Simulation summary

FeRuRh2Ir4 (space group P4/mmm)
functional: r2SCAN
mean Bader atomic volume of iron: 9.3 Å3
mean Bader atomic volume of ruthenium: 13.4 Å3
mean Bader atomic volume of rhodium: 13.0 Å3
mean Bader atomic volume of iridium: 15.4 Å3

Y2CuGa2Ge (space group P-6m2)
functional: r2SCAN
mean Bader atomic volume of yttrium: 16.4 Å3
mean Bader atomic volume of copper: 18.2 Å3
mean Bader atomic volume of gallium: 22.7 Å3
mean Bader atomic volume of germanium: 24.6 Å3